Calculated properties

We ran r2SCAN on r2SCAN+rVV10 geometries on the reaction Si-O + HF → Si-F + H-O of one molecule with one Si-O bond in organosilicate glass (SiCOH) with one methyl group to each Si (modelled as Si22C22O33H66) (mean over 3 typical bonds) (remark: barely checked against measurements; the glass is a bond-switching model; probably about 0.2 eV too low, to judge by coupled cluster on molecules; at some sites a higher saddle may lie on the way) and found that its energy of the transition state with respect to the separated reactants (free molecule and glass) is 0.99 eV and its E$_{TS}$ − E(lowest state of the molecule beside the bond) is 1.27 eV.